DFT results

Crystal	Theory	Shortest Al(adsorbate)–Al(surface) bond length [Å]	Shortest F-Al distance (adsorbate F, surface Al) [Å]	r(Al–C) within the adsorbate [Å]	r(C–H) within the adsorbate [Å]	r(Al–F) within the adsorbate [Å]
surface-bound Al(CH3)F on aluminum-terminated NiAl(100)	rev-vdW-DF2	2.71	1.82	1.96	1.10	1.90